Calculated properties

Within rev-vdW-DF2, the reaction Hf(N(CH3)2)4(NH2)* → Hf(HN(CH3)2)(N(CH3)2)3(NH)* on Hf/N-terminated HfN(100) (remark: this method missed its lab check) is found to have an activation energy (E_a) relative to the adsorbed reactant state of 1.13 eV.
the surface reaction CH3OH_ads → CH3O_ads + H_ads on Ru(0001) with 2.0 × 10¹⁴ cm⁻² of preadsorbed CH2CHCHCH2 (cell cross-section 1.02 nm^2) was studied in optB88-vdW//rev-vdW-DF2 (remark: the same calculation in rev-vdW-DF2 missed its lab check on clean surfaces' barriers), where its activation energy (E_a) relative to the adsorbed reactant state equals 0.58 eV and its E_a of the reverse step, with the products adsorbed apart as the reference equals 1.23 eV.
the reaction Co(cyclo[CCHCHCHCH])* → Co* + cyclo[CCHCHCHCH]* on Co/Si-terminated CoSi2(110) was studied in r2SCAN+rVV10//rev-vdW-DF2 (remark: the same calculation in rev-vdW-DF2 missed its lab check; the saddle has no imaginary mode on a rigid slab), where its activation energy (E_a) relative to the adsorbed reactant state equals 0.65 eV.
the surface dissociation step C2H6(ad) → 2 CH3(ad) on tungsten(110) was studied in RPBE//rev-vdW-DF2 (remark: only an estimate, as no saddle converged; the reactant is unbound in this method, so this means little), where its activation energy (E_a) relative to the adsorbed reactant state equals 1.49 eV.
the reaction AlH2(dmap)* → AlH(dmap)* + H* on Al/Cu-terminated η2-CuAl(001) (axes b < c < a) (dmap: 1-dimethylamino-2-propoxide) was studied in optB88-vdW//rev-vdW-DF2 (remark: the same calculation in rev-vdW-DF2 missed its lab check), where its activation energy (E_a) relative to the adsorbed reactant state equals 0.77 eV and its transition-state energy referenced to the vapour-phase reactant equals -1.95 eV.
the reaction Rh(EtCp)(chd)* → Rh(EtCp)* + chd* on Rh(100) (chd: 1,3-cyclohexadiene) was studied in rev-vdW-DF2 (remark: this method missed its lab check; the path may rise further; only an estimate, as no saddle converged), where its activation energy (E_a) relative to the adsorbed reactant state equals 0.19 eV and its transition-state energy referenced to the vapour-phase reactant equals -1.67 eV.
Within optB88-vdW//rev-vdW-DF2, HI(a) → H(a) + I(a) on the (111) face of iridium precovered with iodine at 5.8 atoms/nm² (cell cross-section 1.03 nm^2) (remark: the same calculation in rev-vdW-DF2 missed its lab check on clean surfaces' barriers) is found to have an activation energy (E_a) relative to the adsorbed reactant state of 0.16 eV and an E_a of the reverse step, with the products adsorbed apart as the reference of 1.04 eV.
Within optB88-vdW//rev-vdW-DF2, the reaction cyclo[C(CH2CH3)CH2CH2CHCH]* → EtCpH* + H* on Al-terminated NiAl(100) (EtCpH: 1-ethylcyclopentadiene) (remark: the same calculation in rev-vdW-DF2 missed its lab check; the barrier may be too low, as DFT didn't follow the whole path) is found to have an activation energy (E_a) relative to the adsorbed reactant state of 0.85 eV.
Within rev-vdW-DF2, CH3CH(CH3)OH(ad) → CH3C(CH3)OH(ad) + H(ad) on Mo(110) with toluene precoverage 1.1 nm⁻² (cell cross-section 1.75 nm^2) (remark: this method missed its lab check on clean surfaces' barriers) is found to have an activation energy (E_a) relative to the adsorbed reactant state of 0.86 eV.
the reaction MoO(HCl)(NH2)Cl3* → MoO(NH2)Cl3* + HCl* on Mo/N-terminated β-Mo2N(001) was studied in rev-vdW-DF2 (remark: this method missed its lab check; only an estimate, as no saddle converged), where its activation energy (E_a) relative to the adsorbed reactant state equals 0.21 eV.
SiHCl3* → SiHCl2* + Cl* on the Ni-terminated (100) surface of δ-Ni2Si (b < a < c setting) with 2.9 CH2CHCH2/nm² preadsorbed (cell cross-section 1.05 nm^2) was studied in r2SCAN+rVV10//rev-vdW-DF2 (remark: the same calculation in rev-vdW-DF2 missed its lab check on clean surfaces' barriers; the layer rearranges into a higher form than its reference, and a lower one may exist; a pose with a barely broken bond is lower; an adsorbed state may be short-lived; the barrier may be too high, as the path starts above the reactants' lowest state), where its activation energy (E_a) relative to the adsorbed reactant state equals 0.35 eV.
the decomposition of chemisorbed or physisorbed C2H4 to surface-bound CH2CH and H on Al/Ru-terminated RuAl(110) was studied in optB88-vdW//rev-vdW-DF2 (remark: the same calculation in rev-vdW-DF2 missed its lab check), where its activation energy (E_a) relative to the adsorbed reactant state equals 0.31 eV and its transition-state energy referenced to the vapour-phase reactant equals -0.95 eV.
the splitting of surface-bound WOF4 into adsorbed WF4 and one oxygen adatom on the silicon-terminated (112) face of tetragonal WSi2 precovered with 7.2 hydrogen atoms per square nanometer (cell cross-section 1.24 nm^2) was studied in rev-vdW-DF2 (remark: this method missed its lab check on clean surfaces' barriers; DFT didn't follow the whole path), where its activation energy (E_a) relative to the adsorbed reactant state equals 1.17 eV and its transition-state energy referenced to the vapour-phase reactant equals 0.68 eV.
H transfer from adsorbed CH3CH(CH2)NCHCH to the Ni/Si-terminated NiSi(010) surface (unit cell with b < a < c) to give CH3CH(CH)NCHCH* and H* was studied in rev-vdW-DF2 (remark: this method missed its lab check), where its activation energy (E_a) relative to the adsorbed reactant state equals 1.26 eV.
SiH3Cl* → SiH2Cl* + H* on Si-terminated C54-TiSi2(111) with preadsorbed C6H6 at 1.7 nm⁻² (cell cross-section 1.82 nm^2) was studied in rev-vdW-DF2 (remark: this method missed its lab check on clean surfaces' barriers; a pose with a barely broken bond is lower; an adsorbed state may be short-lived), where its activation energy (E_a) relative to the adsorbed reactant state equals 0.03 eV.
the reaction SiH3Cl* → SiH3* + Cl* on Si-terminated tetragonal MoSi2(112) precovered with 3.6 (Cp) per nm² (cell cross-section 1.65 nm^2) was studied in rev-vdW-DF2 (remark: this method missed its lab check on clean surfaces' barriers; the barrier may be too high, as the path starts above the reactants' lowest state; the layer rearranges into a higher form than its reference, and a lower one may exist; the search may have missed a lower arrangement of the layer), where its activation energy (E_a) relative to the adsorbed reactant state equals 1.24 eV and its transition-state energy referenced to the vapour-phase reactant equals 0.94 eV.